Computed values

the reaction RuCp2* + O* → Ru(cyclo[CCHCHCHCH])(Cp)* + OH* on Ru(0001) precovered with 10.1 O per nm² (slab cell with a surface area of 1.59 nm²) was studied in optB88-vdW//rev-vdW-DF2 (remark: the same calculation in rev-vdW-DF2 missed its lab check on clean surfaces' barriers; the clean surface was searched harder than the layer; it binds differently on the clean surface; the clean surface's cell may differ in width), where its change in transition-state energy from the clean surface, with both energies relative to the gas equals 1.25 eV.
the reaction MoOCl4* → MoOCl3* + Cl* on Mo(110) precovered with 14.3 Zn per nm² (1.12 nm² cell) was studied in rev-vdW-DF2 (remark: this method missed its lab check on clean surfaces' barriers; DFT didn't follow the whole path; it binds differently on the clean surface; the clean surface's value is doubtful), where its change in transition-state energy from the clean surface, with both energies relative to the gas equals 4.02 eV.